| crystal | case | functional | remark | result |
|---|---|---|---|---|
| substitutional N on the Si site with added H near the Si3N4/Si(001) interface | in the silicon, 4.3 Å away from interface 1 | HISS | one site in one model; the passivant doesn't stay bonded at the defect; not checked against measurements | energy released on binding a free H atom, with the defect in charge state 0 both before and after 3.11 eV; hydrogen binding energy referenced to the free atom for a Fermi level in the middle of the silicon band gap (positive when bound) 2.48 eV; hydrogen binding energy referenced to the free atom for a Fermi level at the silicon conduction band edge (positive when bound) 2.89 eV |
| C substituting for O, with H added, near the a-HfO2/a-In2O3 interface | z = 2.3 Å into amorphous In2O3, with z = 0 at interface 1 | r2SCAN | one site in one model; includes a wider rearrangement of the stack; an unsure charge correction; the passivant doesn't stay bonded at the defect; its depth differs with its charge; not checked against measurements | binding energy with respect to atomic H (positive = exothermic binding) at E_F = E_V of amorphous In2O3 4.07 eV; detachment energy of hydrogen as a free atom when the Fermi level lies at midgap of amorphous In2O3 3.50 eV; E_bind of H (isolated-atom reference, positive = stable against loss of the atom), E_F at the amorphous In2O3 CBM 2.94 eV |
| C on O's site with added H near the interface of amorphous SiO2 on β-Ga2O3(-201) | 3.2 Å deep, β-Ga2O3 side of interface 1 | r2SCAN | one site in one model; the passivant doesn't stay bonded at the defect; its depth differs with its charge; not checked against measurements | energy released on binding a free H atom, with the defect in charge state -1 both before and after 3.90 eV; binding energy (positive if bound) relative to a free H atom (Fermi level at the CBM of β-Ga2O3) 2.35 eV |
| Ti substituting for Al, with H added, near the a-Al2O3/a-InGaZnO4 interface | z = 1.3 Å into amorphous Al2O3, with z = 0 at interface 1 | HISS | one site in one model; not checked against measurements | energy released on binding a free H atom, with the defect in charge state 0 both before and after 0.59 eV |
| (V_O + H) near the interface of amorphous SiO2 with overlying orthorhombic Hf0.5Zr0.5O2(100) | d = 1.8 Å from interface 1, in the o-Hf0.5Zr0.5O2 region | HISS | one site in one model; not checked against measurements | energy released on binding a free H atom, with the defect in charge state +1 both before and after 3.76 eV; energy released on binding a free H atom, with the defect in charge state 0 both before and after 2.87 eV; energy released on binding a free H atom, with the defect in charge state -1 both before and after 3.42 eV; binding energy (positive if bound) relative to a free H atom (Fermi level at the CBM of orthorhombic Hf0.5Zr0.5O2) 2.84 eV |
| N substituting for O, with H added, near the a-HfO2/a-InGaZn4O7 interface | z = 0.5 Å into amorphous InGaZn4O7, with z = 0 at interface 1 | r2SCAN | one site in one model; the defect moves or rebonds away from this site; the passivant doesn't stay bonded at the defect; includes a wider rearrangement of the stack; its depth differs with its charge; not checked against measurements | energy released on binding a free H atom, with the defect in charge state +3 both before and after 3.40 eV; detachment energy of hydrogen as a free atom when the Fermi level lies at midgap of amorphous InGaZn4O7 3.40 eV |
| C on Si's site with added H near the interface of nitrided SiO2 on 4H-SiC(11-20) | d = 0.9 Å into 4H-SiC from interface 1 | HISS | one site in one model; the passivant doesn't stay bonded at the defect; not checked against measurements | energy released on binding a free H atom, with the defect in charge state +1 both before and after 4.99 eV; energy released on binding a free H atom, with the defect in charge state 0 both before and after 2.91 eV; binding energy with respect to free atomic hydrogen (positive when bound) for E_F at the valence band edge of 4H-SiC 4.99 eV; H binding energy E_b (free-atom reference, positive if bound, E_F at 4H-SiC midgap) 3.48 eV |
| N on O's site with added H near the interface of amorphous Al2O3 on amorphous In3GaZn2O8 | 2.4 Å into the amorphous In3GaZn2O8 from interface 1 | HISS | one site in one model; includes a wider rearrangement of the stack; the passivant doesn't stay bonded at the defect; its depth differs with its charge; not checked against measurements | energy released on binding a free H atom, with the defect in charge state +4 both before and after 3.05 eV |
| O vacancy with added H near the interface of amorphous Al2O3 on SnO(001) | at a depth of 2.7 Å in the SnO from interface 1 | HSE06+D3(BJ) | one site in one model; includes a wider rearrangement of the stack; the passivant doesn't stay bonded at the defect; an unsure charge correction; its depth differs with its charge; not checked against measurements | energy released on binding a free H atom when E_F lies at the top of the SnO valence band 3.21 eV; E_b vs. free H atom (E_F = E_v + E_g/2 in SnO, > 0 if bound) 3.08 eV; energy cost of removing the bound H as a free atom with E_F at the conduction band edge of SnO 2.96 eV |
| O vacancy with added H near the amorphous HfO2/amorphous SiO2 interface (model 2) | z = 1.0 Å into amorphous HfO2, with z = 0 at interface 1 | r2SCAN | one site in one model; a lower structure may be missing; the passivant doesn't stay bonded at the defect; its depth differs with its charge; not checked against measurements | energy released on binding a free H atom, with the defect in charge state +2 both before and after 1.77 eV |
| O vacancy with added H near the interface of amorphous SiO2 on monolayer MoS2 | z = 1.8 Å into amorphous SiO2, with z = 0 at interface 1 | r2SCAN+rVV10 | one site in one model; includes a wider rearrangement of the stack; not checked against measurements | energy released on binding a free H atom, with the defect in charge state +1 both before and after 4.08 eV; energy released on binding a free H atom, with the defect in charge state 0 both before and after 2.23 eV; passivation energy relative to a free H atom (positive for binding), E_F at the valence-band edge of monolayer MoS2 3.09 eV; E_bind (free H atom reference, >0 = bound), E_F = E_CBM of single-layer MoS2 2.23 eV |
| N on O's site with added H near the interface of amorphous SiO2 on amorphous InGaZnO4 (model 2) | 3.5 Å into the amorphous InGaZnO4 from interface 2 | HSE06 | one site in one model; not checked against measurements | energy released on binding a free H atom, with the defect in charge state 0 both before and after 4.55 eV; E_bind of H (isolated-atom reference, positive = stable against loss of the atom), E_F at the amorphous InGaZnO4 CBM 3.45 eV |
| Si vacancy with added H near the interface of HfO2/SiO2 on Si0.75Ge0.25(001) strained to Si | distance into Si0.75Ge0.25 from interface 1: 3.1 Å (upper (001) face of Si0.75Ge0.25, SiO2 overlayer) | r2SCAN | one site in one model; not checked against measurements | energy released on binding a free H atom, with the defect in charge state +1 both before and after 3.17 eV; energy released on binding a free H atom, with the defect in charge state 0 both before and after 3.24 eV; energy released on binding a free H atom when E_F lies at the top of the Si0.75Ge0.25 valence band 3.24 eV |
| P on Si's site with added H near the SiO2/Si(001) interface, model 3 | in the silicon, 0.3 Å away from interface 1 | r2SCAN | one site in one model; the passivant doesn't stay bonded at the defect; not checked against measurements | energy released on binding a free H atom, with the defect in charge state 0 both before and after 3.91 eV; binding energy relative to an isolated H atom with the Fermi level at the Si valence band maximum (positive = bound) 3.16 eV; hydrogen binding energy referenced to the free atom for a Fermi level in the middle of the silicon band gap (positive when bound) 3.54 eV; hydrogen binding energy referenced to the free atom for a Fermi level at the silicon conduction band edge (positive when bound) 3.91 eV |
| interfacial N dangling bond backed by two Si and one Ga, with H added, in Si3N4 on the polar faces of Al0.25Ga0.75N | interface 1, a-Si3N4 on the metal face of Al0.25Ga0.75N(0001), 1.4 Å into the Si3N4 | HSE06 | one site in one model; the carrier is trapped on other atoms nearby; a lower structure may be missing; not checked against measurements | energy released on binding a free H atom, with the defect in charge state 0 both before and after 4.16 eV |